Computed values

We ran r2SCAN meta-GGA on Ge substituting for Al in SrAl2S4 (space group Cccm) (1 in 12) and found that its net spin moment of the cell is 1 μB and its largest spin moment on one atom is 0.197 μB.
We ran HSE06 hybrid DFT on LaY3In2 (space group Pmc21) (remark: doubtful: it includes the strain energy of another functional's geometry) and found that its energy of formation is -0.47 eV per atom.